Calculations on LaRuSi3 [I4mm] with rev-vdW-DF2 yield a density of states within about 0.2 eV of the Fermi energy of 0.363 states/eV per atom.
With DFT (LDA), we obtain for a (110)-oriented film of AuTi (≈7 Å thick, Au → Pt substitution at the outermost Au sites) a density of states within about 0.2 eV of the Fermi energy of 1.336 states/eV per atom, a spin polarisation in the vicinity of the Fermi level of 3.89 % and a largest single-site spin moment (m_max) of 0.281 Bohr magnetons.
Calculations on the trigonal Ga₂CO (112̄0) surface [P3m1] (6.6 Å thin film) with DFT (PBEsol) (remark: doubtful) yield a density of states within about 0.2 eV of the Fermi energy of 0.067 states/eV per atom.
Calculations on the trigonal AlCo₂Si₂ (0001) surface [P3̄m1] (18.5 Å thin film) with DFT (PBE) yield a density of states within about 0.2 eV of the Fermi energy of 0.283 states/eV per atom.